- cubic Sc2O3 (Ia-3), interstitial Ni: DD-RSH-CAM (remark: a lower state may be missing; less sure for a partly filled d or f shell; the host's gap may be too wide; this method missed its lab check) E(+1/+2) - E_VBM 5.05 eV, E_CBM - E(+1/+2) 2.23 eV, E(0/+1) - E_VBM 6.27 eV, donor ionization energy (0/+1) 1.00 eV
- amorphous Ga-Zn oxide (Ga:Zn = 2:1), O atom (bonded to 3 Ga; 2.60 Å from the defect) at interstitial H (charge -1; as H on metal; nearest metals Zn at 1.7 Å, Ga at 1.7 Å, Ga at 3.2 Å, Ga at 3.3 Å and Ga at 3.4 Å): r2SCAN meta-GGA (remark: such values missed their lab check; a learned potential made the glass; usually not the lowest form at this charge; includes a lasting rearrangement of the glass) NQCC C_Q for ¹⁷O 5.73 MHz, EFG asymmetry parameter η 0.21
- niobium nitride (No. 187), O at an interstitial site (Oᵢ), P_O₂ = 1 bar, solid solution only, compounds not considered: r2SCAN meta-GGA (remark: not checked against measurements) log10 of the equilibrium concentration of dissolved O in atoms per host atom at 100 °C -8.1, log10 of the equilibrium concentration of dissolved O in atoms per host atom at 400 °C -6.9, log10 of the equilibrium concentration of dissolved O in atoms per host atom at 800 °C -6.3
- SiGe (F-43m) with a substitutional zinc concentration of 1.5×10²¹ cm⁻³ (6.25% of the silicon sublattice), ordered alloy, neutral dopants in a periodic supercell, undoped r2SCAN lattice parameters, without SOC: LAK on r²SCAN geometries (remark: not checked against measurements; the band is ill-defined at some k-points; the mass is rough, as the band is strongly mixed) doped-to-undoped band velocity ratio at the Fermi surface, corrected for supercell band folding 0.96
- Mo (Im-3m), ordered alloy with Ir on 1 of 16 Mo sites, neutral Mo15Ir cell of symmetry Pm-3m, in tension along [100], other stresses relaxed: r2SCAN meta-GGA ε_trans (⊥ load, ⊥ [010]) at ε_axial = +12.5% -3.7 %, ε_trans (⊥ load, ⊥ [010]) at ε_axial = +13.8% -4.2 %, ε_trans (⊥ load, ⊥ [010]) at ε_axial = +15% -4.8 %
- cleavage of the Si–Si bond in the Si cluster model Si(OH)₃-Si(SiH₃)₃ by aqueous OH⁻, 1 M etchant, 3 more waters treated explicitly, associative channel: ωB97M-V/C-PCM//B3LYP-D4 (remark: this method missed its lab check) Gibbs free energy barrier at 25 °C (largest rise from the reactants or any preceding minimum) 50.2 kJ/mol, lg(k/s⁻¹) per bond from Eyring theory at 25 °C and c(etchant) = 1 mol/L 4.0
- cleavage of ZrCl₄* into ZrCl₃* + Cl* on a D0₂₃ ZrAl₃(110) slab terminated by Al: r²SCAN+rVV10//rev-vdW-DF2 (remark: the same calculation in rev-vdW-DF2 missed its lab check) transition-state energy relative to the adsorbed reactant 1.13 eV, Ea,app (from the gas-phase reactant) -1.47 eV
- 6-cation-layer unsupported (101) slab of anatase TiO₂ (space group I41/amd), La,F co-doped 2×1 cell, 1 La on Ti and 1 F on O per 39 Å² cell, bare, dopants in the outermost cation layer: one-shot HSE06 on r²SCAN+rVV10 orbitals and geometries (remark: not checked against measurements; the k-mesh can miss a band edge) ionization energy (IE) on the side nearer the dopant atoms 6.31 eV, ionization energy (IE) on the side opposite the dopants 8.35 eV
- the reaction Si2H6* → 2 SiH3* on Si-terminated TaSi2(10-12) precovered with 6.5 I per nm², 1.53 nm² cell: RPBE//rev-vdW-DF2 (remark: not checked against measurements; the surface itself rearranges; an adsorbed state may be short-lived; the layer rearranges into a higher form than its reference, and a lower one may exist; the search may have missed a lower arrangement of the layer) ΔE_rxn (species adsorbed separately) 2.30 eV
- Nb-doped Ru(0001) (one substitutional Nb in the topmost layer): BEEF-vdW on rescaled rev-vdW-DF2 geometries (remark: the same calculation in rev-vdW-DF2 missed its lab check on pure metals) Nb-for-Ru substitution energy vs. solid niobium and ruthenium -0.85 eV, segregation energy ΔE_seg referenced to a like site 4.2 Å beneath the surface (negative values favour this site) -0.32 eV
- the reaction RhO* → Rh* + O* on Rh(100): r²SCAN+rVV10//rev-vdW-DF2 (remark: the same calculation in rev-vdW-DF2 missed its lab check) transition-state energy relative to the adsorbed reactant 0.26 eV
- the reactant complex of the gas-phase abstraction ZrF4 + SiCl3 → ZrF3 + SiCl3F, doublet: PBE0-D3(BJ)//ωB97X-D3(BJ) (remark: not checked against measurements) ΔH(298 K) relative to separated reactants -16.0 kJ/mol